DFT (PBE) gives an ultrathin sheet of ordered Sn0.25Ge0.75Se (biaxial strain ε∥ = +0.8%) (remark: doubtful) an electron effective mass of 0.24 m_e.
rVV10 gives tantalum oxytribromide (C2/m) an electron effective mass of 1.79 m_e.
rev-vdW-DF2 gives ordered W0.5Mo0.5Te2 (P-6m2) an electron effective mass of 0.46 m_e.
DFT (PBE) predicts that ordered In0.25Al0.75N (P3m1) (pressurized to 4 GPa) has an electron effective mass of 0.28 m_e.